Y3SbP (space group No. 62)
functional: r2SCAN+rVV10
magnetisation: 0.017 T
spin polarisation at Fermi level: -10 %

FeIr2Zn (space group No. 123)
functional: DFT (r2SCAN)
magnetisation: 0.96 T
spin polarisation at Fermi level: 46 %

MnAsO4 (space group P21/c)
functional: r2SCAN+U
magnetisation: 0.65 T

NbMn2Rh3 (space group No. 65)
functional: DFT (r2SCAN)
magnetisation: 1.28 T
spin polarisation at Fermi level: 34 %

Ra4YbMn3O12 (space group No. 166)
functional: r2SCAN+U
magnetisation: 0.041 T
spin polarisation at Fermi level: 96 %

Ti5Co6Zn (space group Immm)
functional: DFT (r2SCAN)
magnetisation: 0.30 T
spin polarisation at Fermi level: 89 %

Yb2SnTaO6 (space group No. 12)
functional: DFT (r2SCAN)
magnetisation: 0.081 T
spin polarisation at Fermi level: -100 %

FrNp2F8 (space group No. 12)
functional: DFT (r2SCAN)
magnetisation: 0.44 T
spin polarisation at Fermi level: 100 %

Fe5Co3 (space group No. 65)
functional: DFT (r2SCAN)
magnetisation: 2.44 T
spin polarisation at Fermi level: -2 %

Sr2Ca6PtAg (space group No. 225)
functional: DFT (r2SCAN)
magnetisation: 0.013 T
spin polarisation at Fermi level: -29 %

EuSbO2Cl (space group No. 63)
functional: DFT (r2SCAN)
magnetisation: 0.89 T

Na5EuNbP4 (space group No. 9)
functional: DFT (r2SCAN)
magnetisation: 0.30 T